Simulation summary

Task: estimate the DFT-PBEsol result for In2AlGaO6 (R3, No. 146).
Answer: computed band gap 1.88 eV

Task: estimate the SevenNet-0 (machine-learned potential) result for thiospinel CuIr2S4 (Fd-3m, No. 227).
Answer: formation enthalpy -0.36 eV atom⁻¹

Task: estimate the DFT-PBEsol result for Ni4Si3Ge (Pm).
Answer: cell length a 5.181 Å, lattice parameter b 3.358 Å, c 5.584 Å, D_calc 6.693 g/cm^3, mean NN distance 2.279 Å and angle between the a and c axes of the conventional cell 90.07 °

Q: What does PBE+D3 give for SnGeSi2O8 (P3) (+2.4% biaxial strain in the (0001) plane, other dimensions held)?
A: The electron band mass is 0.64 m_0.

Q: What does DFT-PBE give for PbZnTe2 (P-4m2) (remark: doubtful)?
A: The average high-frequency dielectric constant is 10.12 and the directionally averaged long-wavelength refractive index is 3.181.

Task: estimate the DFT-PBE result for V2NbMoO8 (Pm, No. 6).
Answer: magnetic moment 0.33 Bohr magnetons per atom

Task: estimate the rigid-ion Morse (force field) result for Sc3AlO6 (Cm, No. 8).
Answer: mean atomic volume 11.4 Å3/atom

Q: What does DFT-r2SCAN give for Li2BiGaO4 (P-3m1, No. 164)?
A: The electron band mass is 0.32 m_0.

Q: What does DFT-PBEsol give for KMgNiO6I (P312) (remark: doubtful)?
A: The reciprocal of the direction-averaged inverse hole effective mass is 3.698 m_0.

Task: estimate the DFT-PBEsol result for Cd3MgZn2O6 (P31m) (+0.5% uniaxial strain along [11-20]).
Answer: strain energy per atom 0.075 meV atom⁻¹ and uniaxial stress (tension positive) 0.377 GPa

Task: estimate the HSE06@PBE result for Ag2Al2SeS3 (C2) (+3% biaxial strain in the (001) plane, other dimensions held).
Answer: computed band gap 2.63 eV

Task: estimate the DFT-PBE result for TiVC2 (P4/mmm, No. 123).
Answer: product of resistivity and electron mean free path, averaged over directions 9.550 10⁻¹⁶ Ω m², basal-plane resistivity scaling figure of merit (ρ_0λ) 10.40 10⁻¹⁶ Ω m², c-axis resistivity scaling figure of merit (ρ_0λ) 8.204 10⁻¹⁶ Ω m², Hill-averaged Poisson ratio 0.208, polycrystalline P-wave velocity 10.07 km/s and polycrystalline shear wave velocity 6.116 km/s